Relaxed structures from a DFT study of a vacancy of Si next to interstitial H in SiC (F-43m)

They can include metastable forms and reference structures, such as a clean host or a free molecule. Learned potentials proposed many of the starting structures, and made any amorphous part.

A periodic cell (C128HSi127, charge -1, net moment 2 μB), relaxed in HSE06:
256
Lattice="-8.6979 8.6979 8.6979 8.6979 -8.6979 8.6979 8.6979 8.6979 -8.6979" pbc="T T T"
H 8.176 8.176 -8.176
C 7.544 7.545 -7.544
Si 8.691 6.512 -6.512
Si 6.511 8.692 -6.512
C 7.607 5.423 -5.422
C 5.422 7.607 -5.423
C 9.783 7.606 -5.436
C 7.606 9.784 -5.436
Si 4.347 4.347 -4.347
Si 8.696 4.344 -4.344
Si 6.52 6.521 -4.346
Si 4.344 8.697 -4.344
C 3.262 3.263 -3.262
C 7.611 3.258 -3.257
C 11.96 3.261 -3.261
C 5.434 5.434 -3.258
C 9.785 5.435 -3.261
C 3.257 7.612 -3.257
C 7.61 7.61 -3.262
C 5.434 9.786 -3.261
C 3.26 11.96 -3.261
Si 4.347 2.174 -2.173
Si 8.698 2.172 -2.172
Si 13.053 2.173 -2.173
Si 2.173 4.348 -2.173
Si 6.523 4.348 -2.173
Si 10.873 4.349 -2.174
Si 4.347 6.524 -2.173
Si 8.698 6.524 -2.176
Si 2.172 8.698 -2.172
Si 6.523 8.698 -2.176
Si 4.348 10.874 -2.174
Si 2.173 13.054 -2.173
C 3.267 1.092 -1.092
C 7.61 1.086 -1.086
C 11.961 1.086 -1.086
C 1.091 3.267 -1.092
C 5.438 3.263 -1.088
C 9.786 3.261 -1.086
C 3.263 5.439 -1.088
C 7.611 5.437 -1.087
C 1.086 7.611 -1.086
C 5.436 7.612 -1.087
C 3.26 9.786 -1.086
C 1.086 11.962 -1.086
Si 4.341 0.001 -0.001
Si 8.697 0 0
Si 13.054 0 0.001
Si 2.167 2.167 -0.005
Si 6.52 2.174 0.001
Si 10.875 2.174 0
Si 0.001 4.342 -0.001
Si 8.698 4.349 0.001
Si 4.352 4.352 0
Si 2.173 6.521 0
Si 6.525 6.526 0
Si 0 8.698 0
Si 4.348 8.698 0.001
Si 2.173 10.875 0
Si -0.001 13.055 0.001
C 3.266 -1.09 1.09
C 7.61 -1.086 1.086
C 11.96 -1.088 1.088
C 5.435 1.087 1.087
C 9.785 1.087 1.087
C 14.134 1.086 1.092
C -1.091 3.267 1.09
C 3.272 3.273 1.082
C 7.61 3.261 1.087
C 11.958 3.263 1.089
C 1.086 5.435 1.087
C 5.44 5.44 1.086
C 9.784 5.437 1.088
C -1.086 7.61 1.086
C 3.261 7.61 1.087
C 7.611 7.612 1.088
C 1.086 9.786 1.087
C 5.436 9.785 1.088
C -1.088 11.96 1.088
C 3.262 11.959 1.089
C 1.085 14.134 1.092
C 1.178 1.179 1.166
Si 4.347 -2.173 2.173
Si 8.697 -2.172 2.173
Si 13.044 -2.177 2.178
Si 2.164 -0.002 2.159
Si 6.52 0 2.174
Si 10.874 0 2.174
Si -0.003 2.165 2.159
Si 4.342 2.174 2.172
Si 8.697 2.174 2.173
Si 13.049 2.174 2.173
Si -2.174 4.348 2.173
Si 2.174 4.343 2.172
Si 6.522 4.349 2.174
Si 10.872 4.349 2.176
Si 0 6.521 2.174
Si 4.349 6.523 2.174
Si 8.698 6.524 2.177
Si -2.173 8.698 2.173
Si 2.173 8.698 2.173
Si 6.524 8.698 2.177
Si 0 10.874 2.174
Si 4.348 10.873 2.176
Si -2.178 13.045 2.178
Si 2.173 13.05 2.173
C 3.263 -3.263 3.263
C 7.612 -3.257 3.258
C 11.956 -3.263 3.264
C 5.437 -1.088 3.263
C 9.785 -1.086 3.261
C 3.268 1.083 3.269
C 7.61 1.087 3.261
C 11.958 1.088 3.263
C -3.263 3.263 3.263
C 1.082 3.269 3.269
C 5.436 3.261 3.261
C 9.784 3.259 3.259
C -1.089 5.438 3.263
C 3.261 5.436 3.261
C 7.609 5.435 3.26
C -3.258 7.612 3.258
C 1.086 7.61 3.261
C 5.434 7.609 3.26
C -1.087 9.785 3.261
C 3.259 9.784 3.259
C -3.264 11.956 3.264
C 1.088 11.959 3.263
Si 4.349 -4.349 4.35
Si 8.697 -4.346 4.346
Si 2.173 -2.173 4.346
Si 6.523 -2.175 4.349
Si -0.001 0 4.342
Si 4.35 0 4.35
Si 8.697 0 4.349
Si -2.174 2.174 4.346
Si 2.173 2.173 4.342
Si 6.522 2.175 4.349
Si 10.872 2.176 4.349
Si -4.35 4.35 4.35
Si 4.348 4.349 4.348
Si 8.697 4.348 4.348
Si -0.001 4.35 4.35
Si -2.176 6.524 4.349
Si 2.174 6.522 4.349
Si -4.346 8.698 4.346
Si 0 8.698 4.349
Si 4.347 8.698 4.347
Si 2.175 10.872 4.349
Si 10.871 -2.174 4.35
Si 6.524 6.525 4.35
Si -2.175 10.871 4.35
C 7.616 -5.425 5.425
C 5.436 -3.262 5.437
C 9.786 -3.259 5.435
C 3.262 -1.088 5.437
C 7.611 -1.088 5.437
C 1.086 1.086 5.434
C 5.438 1.086 5.439
C 9.784 1.088 5.437
C -1.089 3.263 5.437
C 3.26 3.261 5.436
C 7.609 3.261 5.436
C -3.262 5.437 5.437
C 1.086 5.439 5.439
C 5.435 5.435 5.435
C 9.78 5.43 5.43
C -5.426 7.617 5.425
C -1.088 7.611 5.437
C 3.26 7.609 5.436
C 7.607 7.608 5.431
C -3.26 9.786 5.435
C 1.088 9.784 5.437
C 5.429 9.78 5.429
Si 8.703 -6.531 6.531
Si 6.525 -4.355 6.524
Si 4.348 -2.175 6.523
Si 8.697 -2.177 6.524
Si 2.173 0 6.521
Si 6.524 0 6.525
Si -0.001 2.174 6.521
Si 4.348 2.174 6.522
Si 8.697 2.178 6.524
Si -2.176 4.349 6.523
Si 2.174 4.349 6.522
Si 6.524 4.352 6.524
Si -4.356 6.526 6.524
Si -0.001 6.525 6.525
Si 4.351 6.525 6.524
Si 8.695 6.539 6.534
Si -6.531 8.703 6.531
Si -2.178 8.698 6.524
Si 2.177 8.698 6.524
Si 6.538 8.696 6.533
C 7.531 -7.519 7.519
C -7.52 7.533 7.52
C 5.429 -5.429 7.616
C 3.259 -3.259 7.612
C 7.611 -3.263 7.611
C 1.086 -1.086 7.61
C 5.436 -1.088 7.611
C -1.087 1.087 7.61
C 3.26 1.086 7.61
C 7.611 1.088 7.611
C -3.26 3.259 7.612
C 1.086 3.261 7.61
C 5.434 3.261 7.61
C -5.43 5.429 7.616
C -1.088 5.437 7.611
C 3.26 5.435 7.61
C 7.606 5.436 7.612
C -3.263 7.611 7.611
C 1.087 7.612 7.611
C 5.436 7.606 7.612
Si 6.538 -6.533 8.7
Si 4.347 -4.347 8.698
Si 2.173 -2.173 8.698
Si 6.524 -2.177 8.698
Si 0 0 8.698
Si 4.348 0 8.698
Si -2.174 2.173 8.698
Si 2.172 2.172 8.698
Si 6.523 2.176 8.698
Si -4.348 4.348 8.698
Si -0.001 4.349 8.698
Si 4.344 4.344 8.699
Si -6.534 6.539 8.7
Si -2.178 6.524 8.698
Si 2.176 6.524 8.698
Si 6.512 6.512 8.705
C 5.434 -3.26 9.787
C 3.261 -1.086 9.786
C 1.086 1.086 9.785
C 5.436 1.088 9.784
C -1.087 3.261 9.786
C 3.257 3.258 9.784
C -3.26 5.435 9.787
C 1.087 5.437 9.784
C 5.422 5.423 9.789
Si 4.349 -2.174 10.873
Si 2.173 0 10.875
Si -0.001 2.174 10.875
Si 4.347 2.173 10.872
Si -2.175 4.349 10.873
Si 2.173 4.348 10.872
C 3.261 -3.261 11.96
C 1.086 -1.087 11.961
C -1.087 1.087 11.961
C 3.263 1.088 11.957
C -3.261 3.261 11.96
C 1.088 3.263 11.957
Si 2.173 2.174 13.048
Si 2.174 -2.172 13.053
Si 0.001 0.001 13.054
Si -2.173 2.174 13.053
C 1.091 1.092 14.129

A periodic cell (C128HSi127, net moment 1 μB), relaxed in DD-r2SCAN (15.3% exact exchange):
256
Lattice="-8.6886 8.6886 8.6886 8.6886 -8.6886 8.6886 8.6886 8.6886 -8.6886" pbc="T T T"
C 7.601 7.604 -7.6
Si 8.687 6.519 -6.513
Si 6.515 8.69 -6.515
C 7.601 5.432 -5.429
C 5.429 7.602 -5.43
Si 4.342 4.345 -4.343
Si 8.688 4.345 -4.344
Si 6.516 6.517 -4.343
Si 4.343 8.688 -4.344
C 3.257 3.258 -3.258
C 7.602 3.259 -3.258
C 11.945 3.259 -3.258
C 5.429 5.431 -3.257
C 9.775 5.43 -3.258
C 3.257 7.603 -3.258
C 7.604 7.601 -3.257
C 5.437 9.767 -3.257
Si 4.343 2.172 -2.172
Si 8.689 2.173 -2.172
Si 13.031 2.174 -2.171
Si 2.171 4.344 -2.172
Si 6.516 4.344 -2.172
Si 10.86 4.344 -2.172
Si 4.343 6.517 -2.172
Si 8.689 6.515 -2.172
Si 2.171 8.688 -2.172
Si 6.52 8.684 -2.17
Si 4.35 10.852 -2.153
H 2.671 13.541 -1.664
C 3.258 1.086 -1.086
C 7.604 1.088 -1.087
C 11.946 1.086 -1.086
C 1.086 3.258 -1.086
C 5.429 3.258 -1.087
C 9.774 3.259 -1.086
C 3.257 5.431 -1.087
C 7.603 5.43 -1.086
C 11.945 5.43 -1.086
C 1.086 7.603 -1.086
C 5.431 7.6 -1.085
C 3.261 9.768 -1.081
C 0.965 11.815 -0.964
Si -0.001 0.003 0.003
Si 4.345 0.002 0.002
Si 13.031 0 0
Si 2.171 2.172 0
Si 6.515 2.172 -0.002
Si 10.86 2.172 0
Si 0.001 4.345 -0.001
Si 4.342 4.344 -0.002
Si 8.688 4.344 0
Si 2.172 6.516 0.001
Si 6.516 6.515 0
Si -0.001 8.687 0.001
Si 4.347 8.683 0.004
Si 2.188 10.846 0.015
Si -0.007 13.048 0.011
C 3.259 -1.077 1.095
C 7.603 -1.086 1.086
C 1.085 1.088 1.088
C 5.43 1.088 1.087
C 9.773 1.084 1.083
C 14.118 1.086 1.086
C -1.084 3.259 1.084
C 3.257 3.258 1.086
C 7.6 3.257 1.083
C 11.946 3.258 1.087
C 1.086 5.431 1.087
C 5.427 5.43 1.083
C 9.774 5.43 1.087
C -1.087 7.601 1.087
C 3.259 7.6 1.089
C 7.602 7.603 1.085
C 1.086 9.762 1.1
C 5.431 9.773 1.088
C -1.094 11.947 1.096
C 3.262 11.946 1.09
C 1.087 14.124 1.089
Si 4.345 -2.17 2.175
Si 13.031 -2.172 2.172
Si 2.172 0.004 2.177
Si 6.515 -0.001 2.171
Si 10.858 -0.007 2.165
Si -0.001 2.173 2.173
Si 4.342 2.172 2.172
Si 8.684 2.168 2.166
Si 13.031 2.172 2.172
Si -2.168 4.347 2.168
Si 2.172 4.344 2.173
Si 6.51 4.342 2.166
Si 10.86 4.344 2.172
Si 0 6.516 2.173
Si 4.344 6.515 2.173
Si 8.688 6.517 2.171
Si -2.172 8.69 2.172
Si 2.174 8.681 2.18
Si 6.517 8.688 2.173
Si 0 10.86 2.174
Si 4.346 10.859 2.176
Si -2.177 13.035 2.178
Si 2.172 13.033 2.172
C 11.944 1.075 3.247
C 7.591 5.43 3.246
C 3.258 -3.258 3.258
C 7.604 -3.259 3.26
C 11.946 -3.258 3.259
C 1.085 -1.084 3.26
C 5.43 -1.086 3.26
C 9.773 -1.089 3.256
C -1.087 1.087 3.259
C 3.257 1.089 3.261
C 7.6 1.084 3.256
C -3.252 3.259 3.251
C 1.085 3.259 3.26
C 5.428 3.257 3.257
C 9.769 3.253 3.251
C -1.086 5.431 3.258
C 3.258 5.429 3.26
C -3.258 7.604 3.257
C 1.086 7.598 3.263
C 5.43 7.602 3.259
C -1.087 9.774 3.26
C 3.259 9.773 3.261
C -3.261 11.947 3.261
C 1.086 11.947 3.258
Si 4.343 -4.345 4.344
Si 8.689 -4.345 4.345
Si 2.171 -2.172 4.344
Si 6.515 -2.174 4.344
Si 10.86 -2.172 4.344
Si -0.001 0.001 4.346
Si 4.342 0 4.345
Si 8.684 -0.006 4.34
Si -2.174 2.173 4.345
Si 2.171 2.174 4.346
Si 6.512 2.169 4.341
Si 10.839 2.159 4.331
Si -0.002 4.345 4.345
Si 4.345 4.344 4.345
Si 8.678 4.327 4.33
Si -2.171 6.519 4.344
Si 2.172 6.514 4.347
Si 6.517 6.516 4.344
Si -4.342 8.692 4.343
Si 0 8.688 4.345
Si 4.345 8.688 4.346
Si -2.172 10.862 4.345
Si 2.172 10.861 4.345
C 12.055 3.137 5.309
C 9.653 5.553 5.299
C 7.602 -5.43 5.431
C 5.429 -3.259 5.431
C 9.774 -3.258 5.431
C 3.257 -1.086 5.431
C 7.6 -1.089 5.43
C 1.085 1.087 5.431
C 5.428 1.085 5.43
C 9.769 1.078 5.426
C -1.089 3.259 5.431
C 3.258 3.259 5.431
C 7.599 3.254 5.426
C -3.259 5.436 5.432
C 1.085 5.429 5.432
C 5.432 5.43 5.431
C -5.426 7.606 5.43
C -1.086 7.603 5.431
C 3.259 7.602 5.432
C 7.594 7.612 5.431
C -3.258 9.776 5.431
C 1.086 9.775 5.431
C 5.428 9.777 5.431
Si 8.688 -6.517 6.517
Si 6.516 -4.344 6.517
Si 4.342 -2.174 6.516
Si 8.688 -2.172 6.516
Si 2.172 0.001 6.517
Si 6.51 -0.007 6.515
Si -0.002 2.173 6.517
Si 4.345 2.173 6.516
Si 8.678 2.158 6.5
Si -2.176 4.345 6.517
Si 2.172 4.344 6.517
Si 6.519 4.344 6.516
Si -4.337 6.528 6.518
Si -0.002 6.516 6.517
Si 4.345 6.516 6.517
Si 8.682 6.527 6.532
Si -6.517 8.688 6.517
Si -2.17 8.692 6.517
Si 2.172 8.688 6.517
Si 6.512 8.694 6.519
C 7.601 -7.601 7.604
C 5.429 -5.43 7.603
C 7.603 -3.258 7.602
C 1.086 -1.086 7.603
C 5.427 -1.09 7.602
C -1.086 1.086 7.604
C 3.258 1.087 7.602
C 7.591 1.074 7.602
C -3.259 3.259 7.608
C 1.085 3.259 7.602
C 5.432 3.259 7.602
C -1.088 5.43 7.603
C 3.259 5.429 7.602
C 7.601 5.433 7.605
C -7.602 7.606 7.608
C -3.252 7.611 7.605
C 1.085 7.601 7.602
C 5.429 7.603 7.604
C -5.383 5.482 7.655
Si 6.516 -6.515 8.689
Si 4.343 -4.344 8.689
Si 2.172 -2.172 8.689
Si 6.516 -2.172 8.687
Si 0 0.001 8.689
Si 4.344 0.001 8.687
Si -2.171 2.171 8.691
Si 2.172 2.175 8.686
Si 6.517 2.172 8.689
Si -4.337 4.346 8.7
Si -0.002 4.344 8.688
Si 4.345 4.345 8.688
Si -6.516 6.529 8.701
Si -2.172 6.518 8.69
Si 2.171 6.514 8.686
Si 6.514 6.519 8.692
Si -0.001 8.688 8.687
C 5.431 -3.257 9.773
C 3.259 -1.084 9.772
C 1.086 1.091 9.771
C 5.43 1.086 9.775
C -1.086 3.259 9.776
C 3.259 3.259 9.774
C -3.252 5.432 9.783
C 1.085 5.429 9.774
C 5.429 5.431 9.776
C 3.257 7.599 9.771
Si 4.347 -2.168 10.856
Si 2.174 0.008 10.854
Si 0 2.173 10.86
Si 4.345 2.174 10.861
Si -2.17 4.345 10.864
Si 2.172 4.344 10.86
Si -0.001 6.514 10.86
C 3.261 -3.253 11.94
C 1.086 -1.073 11.934
C -1.087 1.088 11.947
C 3.259 1.088 11.946
C -3.258 3.258 11.949
C 1.086 3.258 11.947
Si 4.35 -4.325 13.024
Si 2.188 -2.157 13.018
Si 0 0.002 13.032
Si -2.172 2.173 13.034
Si 2.172 2.172 13.033
C 1.086 1.086 14.119

A periodic cell (C128HSi127, charge -1, net moment 2 μB), relaxed in DD-r2SCAN (15.3% exact exchange):
256
Lattice="-8.6886 8.6886 8.6886 8.6886 -8.6886 8.6886 8.6886 8.6886 -8.6886" pbc="T T T"
H 8.164 8.164 -8.164
C 7.534 7.535 -7.535
Si 8.682 6.505 -6.505
Si 6.505 8.683 -6.505
C 7.599 5.417 -5.417
C 5.416 7.599 -5.417
C 9.773 7.598 -5.43
C 7.598 9.773 -5.43
Si 4.342 4.343 -4.342
Si 8.687 4.34 -4.339
Si 6.513 6.514 -4.342
Si 4.339 8.687 -4.339
C 3.259 3.259 -3.259
C 7.603 3.254 -3.254
C 11.947 3.258 -3.257
C 5.428 5.429 -3.255
C 9.775 5.429 -3.257
C 3.254 7.604 -3.254
C 7.602 7.602 -3.259
C 5.429 9.775 -3.257
C 3.257 11.947 -3.257
Si 4.343 2.171 -2.171
Si 8.688 2.17 -2.17
Si 13.039 2.171 -2.171
Si 2.171 4.343 -2.171
Si 6.516 4.343 -2.171
Si 10.861 4.344 -2.172
Si 4.342 6.517 -2.171
Si 8.688 6.517 -2.174
Si 2.169 8.689 -2.17
Si 6.516 8.689 -2.174
Si 4.344 10.862 -2.172
Si 2.17 13.04 -2.171
C 3.263 1.091 -1.09
C 7.602 1.085 -1.085
C 11.948 1.085 -1.085
C 1.09 3.264 -1.09
C 5.432 3.26 -1.087
C 9.775 3.258 -1.085
C 3.259 5.433 -1.087
C 7.603 5.431 -1.086
C 1.085 7.602 -1.085
C 5.43 7.604 -1.086
C 3.257 9.776 -1.085
C 1.085 11.949 -1.085
Si 4.336 0.001 -0.001
Si 8.688 0 0
Si 13.04 0 0.001
Si 2.164 2.164 -0.005
Si 6.513 2.171 0.001
Si 10.863 2.171 0
Si 0.001 4.337 -0.001
Si 4.347 4.347 0
Si 8.688 4.344 0.001
Si 2.171 6.514 0.001
Si 6.518 6.518 0.001
Si 0 8.689 0
Si 4.344 8.689 0.001
Si 2.171 10.864 0
Si -0.001 13.041 0.001
C 3.263 -1.089 1.089
C 7.602 -1.085 1.085
C 11.947 -1.086 1.087
C 5.429 1.086 1.086
C 9.775 1.086 1.086
C 14.119 1.085 1.091
C -1.089 3.263 1.089
C 3.269 3.269 1.081
C 7.602 3.258 1.086
C 11.946 3.259 1.087
C 1.085 5.429 1.086
C 5.434 5.435 1.085
C 9.774 5.431 1.087
C -1.085 7.602 1.085
C 3.257 7.602 1.086
C 7.603 7.604 1.087
C 1.085 9.775 1.086
C 5.43 9.774 1.087
C -1.087 11.947 1.087
C 3.258 11.946 1.087
C 1.084 14.119 1.091
C 1.178 1.179 1.166
Si 4.343 -2.171 2.171
Si 8.688 -2.17 2.17
Si 13.03 -2.175 2.175
Si 2.162 -0.002 2.157
Si 6.513 0.001 2.172
Si 10.862 0 2.172
Si -0.003 2.162 2.157
Si 4.338 2.172 2.17
Si 8.688 2.171 2.171
Si 13.035 2.171 2.171
Si -2.171 4.343 2.171
Si 2.172 4.338 2.17
Si 6.515 4.345 2.172
Si 10.861 4.344 2.173
Si 0 6.514 2.172
Si 4.344 6.516 2.172
Si 8.688 6.517 2.175
Si -2.171 8.688 2.17
Si 2.171 8.689 2.171
Si 6.517 8.689 2.175
Si 0 10.863 2.172
Si 4.344 10.861 2.173
Si -2.176 13.031 2.175
Si 2.171 13.036 2.171
C 3.259 -3.259 3.259
C 7.603 -3.254 3.254
C 11.943 -3.26 3.26
C 5.432 -1.087 3.26
C 9.774 -1.085 3.258
C 3.265 1.082 3.265
C 7.602 1.086 3.258
C 11.945 1.087 3.26
C -3.259 3.259 3.259
C 1.081 3.265 3.265
C 5.43 3.258 3.258
C 9.773 3.256 3.256
C -1.088 5.432 3.26
C 3.257 5.43 3.258
C 7.601 5.429 3.257
C -3.255 7.604 3.254
C 1.085 7.602 3.258
C 5.429 7.602 3.257
C -1.085 9.775 3.258
C 3.255 9.774 3.256
C -3.261 11.944 3.26
C 1.086 11.946 3.26
Si 4.344 -4.344 4.345
Si 8.688 -4.341 4.341
Si 2.171 -2.171 4.342
Si 6.516 -2.173 4.344
Si 10.859 -2.172 4.346
Si -0.001 0 4.337
Si 4.345 0 4.345
Si 8.688 0 4.345
Si -2.171 2.171 4.342
Si 2.17 2.171 4.338
Si 6.515 2.173 4.345
Si 10.86 2.173 4.345
Si -4.345 4.345 4.345
Si 0 4.346 4.345
Si 4.344 4.344 4.344
Si 8.688 4.344 4.343
Si -2.173 6.517 4.344
Si 2.172 6.516 4.345
Si 6.517 6.518 4.346
Si -4.342 8.688 4.341
Si 0 8.688 4.345
Si 4.343 8.689 4.343
Si -2.173 10.859 4.346
Si 2.173 10.861 4.345
C 7.608 -5.419 5.419
C 5.43 -3.258 5.431
C 9.775 -3.256 5.429
C 3.258 -1.087 5.431
C 7.603 -1.086 5.431
C 1.085 1.085 5.429
C 5.432 1.085 5.433
C 9.773 1.087 5.431
C -1.088 3.259 5.431
C 3.257 3.258 5.43
C 7.601 3.258 5.43
C -3.259 5.431 5.431
C 1.085 5.433 5.433
C 5.429 5.43 5.429
C 9.77 5.424 5.424
C -5.42 7.608 5.419
C -1.087 7.603 5.431
C 3.257 7.601 5.43
C 7.599 7.6 5.426
C -3.256 9.775 5.429
C 1.086 9.774 5.431
C 5.423 9.77 5.424
Si 8.694 -6.524 6.524
Si 6.518 -4.35 6.516
Si 4.344 -2.173 6.516
Si 8.688 -2.175 6.517
Si 2.171 0 6.514
Si 6.517 0 6.518
Si -0.001 2.171 6.514
Si 4.344 2.172 6.515
Si 8.688 2.175 6.517
Si -2.174 4.344 6.516
Si 2.172 4.344 6.515
Si 6.517 4.347 6.518
Si -4.351 6.519 6.516
Si -0.001 6.518 6.518
Si 4.347 6.518 6.517
Si 8.686 6.532 6.527
Si -6.525 8.694 6.524
Si -2.175 8.688 6.517
Si 2.175 8.689 6.517
Si 6.531 8.686 6.526
C 7.522 -7.509 7.51
C -7.51 7.523 7.51
C 5.423 -5.423 7.607
C 3.255 -3.256 7.604
C 7.602 -3.259 7.603
C 1.085 -1.085 7.602
C 5.43 -1.086 7.603
C -1.086 1.086 7.602
C 3.257 1.085 7.602
C 7.603 1.087 7.603
C -3.256 3.256 7.604
C 1.085 3.258 7.602
C 5.429 3.257 7.602
C -5.424 5.424 7.607
C -1.087 5.431 7.603
C 3.257 5.429 7.602
C 7.597 5.431 7.604
C -3.26 7.603 7.603
C 1.086 7.603 7.603
C 5.43 7.598 7.604
Si 6.531 -6.526 8.691
Si 4.343 -4.343 8.689
Si 2.171 -2.171 8.689
Si 6.517 -2.175 8.688
Si 0 0 8.689
Si 4.344 0 8.688
Si -2.172 2.171 8.689
Si 2.169 2.17 8.688
Si 6.516 2.174 8.688
Si -4.344 4.344 8.688
Si -0.001 4.344 8.688
Si 4.339 4.34 8.69
Si -6.527 6.532 8.691
Si -2.175 6.517 8.688
Si 2.173 6.517 8.689
Si 6.505 6.505 8.695
C 5.429 -3.256 9.776
C 3.257 -1.085 9.775
C 1.085 1.085 9.775
C 5.43 1.086 9.774
C -1.086 3.258 9.775
C 3.254 3.254 9.774
C -3.257 5.429 9.776
C 1.086 5.431 9.774
C 5.416 5.417 9.778
Si 4.344 -2.172 10.861
Si 2.171 0 10.863
Si -0.001 2.171 10.863
Si 4.342 2.171 10.861
Si -2.173 4.345 10.861
Si 2.17 4.343 10.861
C 3.257 -3.258 11.947
C 1.085 -1.086 11.948
C -1.086 1.086 11.948
C 3.259 1.087 11.945
C -3.258 3.258 11.947
C 1.086 3.26 11.945
Si 2.172 -2.17 13.039
Si 0.001 0.001 13.04
Si -2.17 2.172 13.039
Si 2.171 2.171 13.034
C 1.09 1.091 14.113
